crystal	space group	method	remark	result
Li-V-Pt-Zn compound LiVPtZn	F-43m, No. 216	GGA-PBEsol	-	formation energy -0.38 eV per atom
rubidium thallium potassium hydride Rb2TlKH4	Cmmm, No. 65	HSE06	-	calculated smallest direct gap 2.930 eV
MgCdHg2Te4	P-42m	GGA-PBEsol	-	lowest optical phonon at the zone centre (negative if imaginary) 16.64 cm⁻¹; mean lattice thermal conductivity at 300 K 1.335 W/(m K); lattice thermal conductivity across the c axis at 300 K 1.417 W/(m K); mean lattice thermal conductivity at 300 K with a single isotope of each element 1.339 W/(m K)
ReWS2Se2	Cm	SCAN+rVV10	doubtful: it includes the strain energy of another functional's geometry	formation energy -0.45 eV per atom